Computed values

Calculations on tetragonal Zr6CON (space group No. 102) with r²SCAN yield a Bader volume averaged over Zr sites of 18.2 Å3, a Bader volume averaged over C sites of 15.3 Å3, a Bader volume averaged over O sites of 10.8 Å3 and a Bader volume averaged over N sites of 12.5 Å3.
Calculations on rhombohedral KLu(SeO4)2 (space group No. 148) with r²SCAN yield a Bader volume averaged over K sites of 20.8 Å3, a Bader volume averaged over Lu sites of 12.0 Å3, a Bader volume averaged over Se sites of 8.3 Å3 and a Bader volume averaged over O sites of 16.9 Å3.